Within PET-OMat-S (machine-learned potential), Hf6CN5 in No. 164 (+1% strain along the [1-100] axis, no transverse cell relaxation) is found to have an energy difference ΔE with respect to the unstrained lattice of 1.597 meV/atom and a uniaxial normal stress (compression negative) of 4.260 GPa.
ordered MoS0.25Se1.75 in No. 156 (under biaxial strain of -1.5% in the (0001) plane) was studied in PET-OMat-S+D3(BJ) (machine-learned potential), where its energy difference ΔE with respect to the unstrained lattice equals 6.014 meV/atom and its mean in-plane normal stress in the tension-positive convention equals -3.381 GPa.
indium gallium aluminum nitride (InGaAlN3) in No. 8 (+2.25% shear, axes [001] and [010]) was studied in PET-OMAD-S (machine-learned potential), where its energy difference ΔE with respect to the unstrained lattice equals 1.714 meV/atom and its shear stress τ equals 1.974 GPa.
Within DFT-PBEsol, niobium tungsten silicide (NbWSi4) in No. 38 (+2.4% biaxial strain in (010), no Poisson relaxation) (remark: doubtful) is found to have an energy difference ΔE with respect to the unstrained lattice of 20.34 meV/atom.